Simulation summary

formula  system  theory  remark  ²H NMR quadrupolar coupling parameter C_Q [MHz]  ηQ
amorphous Ga-Zn oxide (Ga:Zn = 2:1)  H atom (of a hydroxyl; nearest O at 1.008 and 1.60 Å; its O has Ga at 1.84 Å (which has 4 O), Ga at 1.93 Å (5 O)) at interstitial H (charge +1; as a hydroxyl; nearest metals Ga at 2.3 Å, Ga at 2.5 Å, Ga at 2.5 Å, Ga at 2.7 Å and Zn at 2.8 Å)  LAK on r2SCAN geometries  such values missed their lab check, which had only other elements; a learned potential made the glass; includes a lasting rearrangement of the glass  0.164  0.17